Pd-Au-In compound Pd8AuIn2 (space group C2/m, no. 12), (001) face, 12.1 Å thick film by SG4 (remark: doubtful: it includes the strain energy of another functional's geometry) => surface energy 1.67 J/m²
Zn3CdSTe3 (space group Pmm2, no. 25), Bi_Te (next to 2 Cd and 2 Zn), sublattice concentration 1/12 by DFT (LDA) (remark: doubtful: the moment doesn't fit the electron count, so bands are partly filled on this k-mesh) => calculated gap between filled and empty levels 0.000 eV
tantalum nickel germanide TaNiGe (space group Pnma, no. 62), (001) face, 14.2 Å thick film by TM (remark: doubtful: it includes the strain energy of another functional's geometry) => surface energy 2.99 J/m²
Ru2GeSn (space group P4/mmm, no. 123) by hybrid DFT (HSE06) => density of states within about 0.2 eV of the Fermi level 0.158 states/eV per atom, mean Fermi velocity 8.175 10⁵ m/s
tin germanide SnGe (space group Cm, no. 8), neutral V_Ge (next to 1 Ge and 3 Sn), 36-atom host supercell, Sn-rich regime by SG4 (remark: doubtful: it includes the strain energy of another functional's geometry) => formation energy 1.58 eV
KBiTe2 (space group R-3m), (10-10) surface, 6.5 Å film by DFT-PBEsol (remark: doubtful: the k-mesh, or the interpolation on it, may be too coarse) => work function 3.47 eV
beta-zirconium monosilicide (100) (space group Cmcm, no. 63), 7.5 Å thick film by HISS => density of states within about 0.2 eV of the Fermi level 0.520 states/eV per atom
Cd2SeTe (010) (space group Pmc21, no. 26), 7.7 Å thick film by MACE-MPA-0 (machine-learned potential) => surface energy 0.15 J/m²